[r2SCAN+rVV10] gaseous (tert-butyl)arsine (AsH2(tBu)), As atom (bonded to 2 H and C), isolated molecule: bond length As-H = 1.52 Å, bond length As-C = 2.01 Å
[r2SCAN+rVV10] bare NiAl(110), As atom (in AsH; bonded to H, and to 2 Ni and 2 Al of the surface) of reacted AsH3 (split into AsH (on Al and Ni) and 2 × H (on Ni)), coverage 1.08 per nm² (remark: other products may be lower): bond length As-H = 1.51 Å, bond length As-Ni (to the surface) = 2.32 Å, bond length As-Al (to the surface) = 2.49 Å, height above the adsorbate-free surface's top heavy atom = 1.4 Å
[r2SCAN+rVV10] bare CoSi2(111), ending in a Si-Co-Si trilayer, As atom (bonded to 3 H, and to Co of the surface) of intact adsorbed AsH3, coverage 0.91 per nm²: bond length As-H = 1.51 Å, bond length As-Co (to the surface) = 2.29 Å, height above the adsorbate-free surface's top heavy atom = 1.9 Å
[r2SCAN+rVV10] bare NiSi (010) substrate (Pnma axes, b < a, c), As atom (bonded to 3 H, and to Ni of the surface) of intact adsorbed AsH3, coverage 0.89 per nm² (remark: the thin slab distorts; the surface is metastable, as it has a lower form; at best metastable, as a reacted form is lower): bond length As-H = 1.51 Å, bond length As-Ni (to the surface) = 2.33 Å, height above the adsorbate-free surface's top heavy atom = 2.4 Å
[r2SCAN+rVV10] (110) surface of molybdenum with a 2×1 superstructure of oxygen in threefold hollows at half-monolayer coverage, As atom (in AsH; bonded to H, and to 3 Mo of the surface) of reacted AsH3 (split into AsH (on Mo) and 2 × H (on Mo)), coverage 0.89 per nm² (remark: other products may be lower): bond length As-H = 1.56 Å, shortest bond length As-Mo (to the surface) = 2.52 Å, longest bond length As-Mo (to the surface) = 2.79 Å, height above the adsorbate-free surface's top heavy atom = 1.0 Å